Calculated properties

r²SCAN+rVV10 run on K2MgHg2S4 [Ibam], (011) surface finished: valence band maximum below the vacuum level = 5.77 eV
r²SCAN+rVV10 run on (0001) rhombohedral Ba7S3F8 surface [R-3m], against: CdTe finished: E_vac − E_VBM (semilocal DFT) = 4.59 eV, electron affinity at the semilocal level = 0.92 eV
DFT (r2SCAN) run on (111) cubic OsSeS surface [P2_13] finished: specific surface energy = 1.58 J/m2
DFT (r2SCAN) run on tetragonal yttrium manganese rhodium boride (Y2MnRh5B2) [P4/mbm] finished: maximum local magnetic moment = 4.07 Bohr magnetons, saturation magnetisation μ_0M_s = 0.00 T, unsigned degree of spin polarisation at E_F = 0.00 %, energetic preference for ferromagnetism over the lowest-lying alternative ordering = -6 meV per magnetic atom